Calculated properties

r2SCAN meta-GGA predicts that an O atom (bonded to 1 In, 1 Ga and 2 Zn; 3.69 Å from the defect) at an O vacancy holding one H (charge +1; as H on metal; the missing O was bonded to 2 In and 2 Ga; nearest metals Ga at 1.8 Å, In at 2.1 Å, Ga at 2.3 Å, In at 2.5 Å and In at 3.6 Å) in amorphous InGaZnO4 (cooled at 270 K/ps) (remark: not checked against measurements; a learned potential made the glass; without the cell's charged background, about 0.2 eV higher per unit of positive charge; with the core hole its sign may differ) has an O 1s XPS binding energy shift (initial-state approximation) referenced to the mean of all O sites in the defect-free film of 0.58 eV and an O 1s binding energy shift in the initial-state approximation, relative to the same atom without the defect of 0.20 eV.